Simulation summary

## clean InAs(110) surface, surface In atom (bonded to 3 As, and to Cl of the adsorbate; 0.3 Å below the adsorbate-free surface's top heavy atom) beside the adsorbed product of the step MoO2Cl2 → MoO2Cl* + Cl*, adsorbed at an areal density of 0.64/nm²
r²SCAN ΔSCF on r²SCAN+rVV10 geometries results
remark: its lab check passed, but had no case like this; the product may have lower forms
ΔEB(In 3d5/2) relative to the substrate line: 0.19 eV
In 3d5/2 XPS shift due to initial-state effects, measured from the substrate's own peak: -0.08 eV
relaxation contribution to the In 3d5/2 chemical shift with respect to the substrate peak: 0.27 eV

## OH-terminated bixbyite In2O3(111) with a bridging OH density of 3.4 nm⁻², surface In atom (bonded to 5 O, and to N of the adsorbate; 1.6 Å below the adsorbate-free surface's top heavy atom) beside reacted Hf(NMe2)4 (turned into C8H25HfN4 (with H from the slab, on In and O)), adsorbed at an areal density of 0.56/nm²
PBEsol ΔSCF on r²SCAN+rVV10 geometries results
remark: its lab check passed, but had no case like this; other products may be lower
ΔEB(In 3d5/2) relative to the substrate line: 0.15 eV

## bare W(110), In atom (in C2H6In; bonded to 2 C, and to 4 W of the surface) of the adsorbed product of the step InMe3 → InMe2* + Me*, coverage 0.88 per nm²
RPBE ΔSCF on r²SCAN+rVV10 geometries results
remark: not checked against measurements; the product may have lower forms
work-function-corrected In 3d5/2 core-level shift relative to In bonded to 3 C in gaseous InMe3 (adsorbate-free surface Φ added): -2.24 eV